Computed values

r2SCAN and r2SCAN+rVV10 run on In2Te2Se (Cc, monoclinic) (remark: signs depend on the cell's orientation) finished: Pockels coefficient r33 = -15.9 pm/V, Pockels coefficient r23 = 5.85 pm/V, Pockels coefficient r21 = -5.24 pm/V, Pockels coefficient r62 = -4.83 pm/V, Pockels coefficient r13 = 4.35 pm/V, Pockels coefficient r11 = 2.46 pm/V
r2SCAN with spin–orbit coupling run on palmierite-type Nb2Ba3O8 (R-3m, rhombohedral), free holes finished: maximum PF/τ at 300 K = 24 ×10¹⁰ W/(m K² s), maximum PF/τ at 600 K = 25 ×10¹⁰ W/(m K² s), maximum PF/τ at 900 K = 22 ×10¹⁰ W/(m K² s)